{"formula": "bixbyite indium oxide", "case": "Br on the O site, charge +2, spin 1/2, about C1 symmetry, nucleus: In with 6 O at 2.08 to 2.30 Å, 2.3 Å from the atom with the most spin", "xc": "PBEsol on HSE06 geometries", "quadrupole coupling eQVzz/h of ¹¹⁵In [MHz]": 147, "net spin on the atom (in its Voronoi cell) [electrons]": 0.004}